A fluorine interstitial in 4H-silicon carbide (4H polytype, charge +1) was studied in r2SCAN (remark: rough, as an atom is too loosely held to be harmonic), where its bond-stretching force constant k between F and its nearest C neighbor equals 10.0 eV/Å², its bond-stretching force constant k between F and its nearest Si neighbor equals 11.6 eV/Å², its k_stretch(F–C) for the 2nd closest C atom to F equals 6.6 eV/Å² and its F–Si stretching force constant for the 2nd to 3rd nearest Si atoms equals 3.2 eV/Å².